Computed values

Q: What does r2SCAN+SOC give for CeHg2F8 in I-42m?
A: The magnitude of the valence-band spin splitting is 39 meV, the conduction band spin-splitting energy is 15 meV and the SOC-induced spin-splitting parameter α (conduction band) is 0.06 eV Å.

Task: estimate the DFT-HSE06 result for BiCrO4F in C2/m.
Answer: calculated minimum direct energy gap 3.60 eV, calculated band-gap energy (incl. SOC) 3.27 eV and calculated minimum vertical band gap in the presence of SOC 3.49 eV

Q: What does r2SCAN+rVV10 give for C9H6EuN3O7 in P-1?
A: The electron mass 3° off the [1−10] direction is 5.0 m₀.

Task: estimate the DFT-r2SCAN result for Hf2TaAu in P4/mmm.
Answer: imaginary part of the interband dielectric function at 0.5 eV 60, imaginary part of the interband dielectric function at 0.75 eV 38, imaginary part of the interband dielectric function at 1 eV 38, imaginary part of the interband dielectric function at 1.25 eV 36, imaginary part of the interband dielectric function at 1.5 eV 28 and imaginary part of the interband dielectric function at 2 eV 17